Calculated properties

r2SCAN predicts that Mg2Cu2Al3 (C2/m) has a formation energy of -0.17 eV/atom.
r2SCAN predicts that orthorhombic Mg₃TcN₄ (Pmn2₁, No. 31) has a formation energy of -0.72 eV/atom.
r2SCAN predicts that tetragonal Sr₂Pt₄Sn₃As (P4̄m2, No. 115) has a formation energy of -0.82 eV/atom.
r²SCAN+U gives orthorhombic PuBrF₂ (Cmcm, No. 63) a formation energy of -3.46 eV/atom.
r2SCAN gives tetragonal HfNb₂Mn₃ (P4/mmm, No. 123) a formation energy of 0.01 eV/atom.
r2SCAN predicts that orthorhombic LaWFe₁₁ (Imm2, No. 44) has a formation energy of 0.12 eV/atom.
r2SCAN gives tetragonal SrIn₂Ge (P4/mmm, No. 123) a formation energy of -0.30 eV/atom.
r2SCAN predicts that monoclinic La₃Pd₃Cu (C2/m, No. 12) has a formation energy of -0.70 eV/atom.
r2SCAN predicts that YScAgGa (F-43m) has a formation energy of -0.49 eV/atom.
r2SCAN predicts that monoclinic Sr₂AgGe₂ (C2/m, No. 12) has a formation energy of -0.58 eV/atom.
r2SCAN gives hexagonal Hf₆MnSn₂ (P6̄2m, No. 189) a formation energy of -0.30 eV/atom.
r²SCAN+U+rVV10 gives trigonal KBiVBr₆ (P3̄1c, No. 163) a formation energy of -1.20 eV/atom.
r2SCAN predicts that rhombohedral Na₃Li₃CdCl₈ (R3̄m, No. 166) has a formation energy of -1.94 eV/atom.
r2SCAN predicts that monoclinic KAc₂NbO₆ (C2/m, No. 12) has a formation energy of -3.27 eV/atom.
r2SCAN predicts that tetragonal Nb₅Zn (P4/mmm, No. 123) has a formation energy of -0.03 eV/atom.
r2SCAN gives tetragonal WMn₃Ni₁₂ (P4/mmm, No. 123) a formation energy of -0.15 eV/atom.
r2SCAN predicts that tetragonal Sr₂Ni₄Ga₃Si (P4̄m2, No. 115) has a formation energy of -0.40 eV/atom.
r²SCAN+rVV10 gives rhombohedral Li₂PbGeCl₆ (R3, No. 146) a formation energy of -1.54 eV/atom.
r2SCAN gives rhombohedral LaZr₄S₈ (R3̄m, No. 166) a formation energy of -1.97 eV/atom.
r2SCAN gives ZrPd9Al2 (P4/mmm) a formation energy of -0.70 eV/atom.
r2SCAN gives Sc3VO (P4/mmm) a formation energy of -1.22 eV/atom.
r2SCAN predicts that monoclinic CmIO₅ (C2/c, No. 15) has a formation energy of -1.47 eV/atom.
r2SCAN predicts that KBaEuWO6 (F-43m) has a formation energy of -2.79 eV/atom.
r2SCAN predicts that hexagonal Ta₄AlB₁₀ (P6/mmm, No. 191) has a formation energy of -0.55 eV/atom.
r2SCAN gives La2AuAl7 (P4mm) a formation energy of -0.56 eV/atom.
r²SCAN+rVV10 predicts that monoclinic PtRhSe₄ (C2/m, No. 12) has a formation energy of -0.47 eV/atom.
r²SCAN+rVV10 gives rhombohedral K₄Ce₃HfSe₈ (R3̄m, No. 166) a formation energy of -1.86 eV/atom.
r2SCAN gives orthorhombic InGa₂ (Imma, No. 74) a formation energy of 0.06 eV/atom.
r2SCAN predicts that hexagonal LaPd₄Cu (P6̄m2, No. 187) has a formation energy of -0.56 eV/atom.
r²SCAN+rVV10 predicts that orthorhombic AsTe₂ (Pnma, No. 62) has a formation energy of 0.09 eV/atom.
r2SCAN gives tetragonal ordered Hf₀.₅Ti₀.₅Ag (P4mm, No. 99) a formation energy of -0.07 eV/atom.
r²SCAN+rVV10 predicts that monoclinic Ca₂Au₂BiSb (Pm, No. 6) has a formation energy of -0.84 eV/atom.